intermetallic TaWMo4 in Cmmm was studied in PET-OMat-S (machine-learned potential), where its bulk modulus equals 250 GPa.
yttrium gallium nitride (Y3GaN) in Pm-3m was studied in HSE06, where its Poisson's ratio (Hill average) equals 0.193, its longitudinal speed of sound in a polycrystal equals 5.926 km/s, its transverse speed of sound in a polycrystal equals 3.656 km/s and its elastic Debye temperature equals 433.9 K.
beryllium lithium bromide (BeLi2Br4) in I-42m was studied in SCAN+rVV10, where its mean electron effective mass equals 0.38 electron masses.
Within LDA, Zr4SiC2Sb in P-6m2 is found to have a density of states within about 0.2 eV of the Fermi level of 0.445 states/eV per atom.
intermetallic WIr in I41/amd was studied in PBEsol, where its resistivity from phonons at 300 K (in the basal plane) equals 20.87 μΩ cm, its resistivity from phonons at 300 K (along c) equals 14.89 μΩ cm, its electron-phonon coupling constant λ equals 0.626 and its electrons' mean free path at 300 K equals 4.185 nm.
lead cadmium telluride (Pb3CdTe4) in Pmmm ((001) plane strained biaxially by -2%) was studied in PBEsol, where its volume equals 31.0 Å³ per atom.
Within PBEsol, scandium telluride (Sc2Te) in P4/nmm is found to have a lowest optical phonon at the zone centre (negative if imaginary) of 73.56 cm⁻¹.
Within HSE06, tungsten molybdenum silicide (W2MoSi6) in C222 is found to have a calculated smallest direct gap of 1.015 eV.